Simulation summary

When the etch reaction ZrF4(s) + 3 HNMe2(g) → ZrF(NMe2)3(g) + 3 HF(g) of ZrF4(s) (space group C2/c) is calculated with ωB97M-V//r²SCAN+rVV10 (remark: only r2SCAN+rVV10 has a lab check's verdict), the overall reaction energy per atom removed is 6.20 eV.

We ran r²SCAN+rVV10 on the reaction Sn* + 4 F* + 2 C2H6(g) → Sn vacancy + SnF2(C2H5)2(g) + 2 HF(g) at a top Sn atom (originally bonded to 5 O and 1 F) on fluorinated rutile SnO2(110) (9.3 F/nm²) (lateral cell area of 1.29 nm²) (remark: this method missed its lab check on which materials etch; sensitive to the slab's thickness) and found that its overall reaction energy per atom removed is 7.04 eV.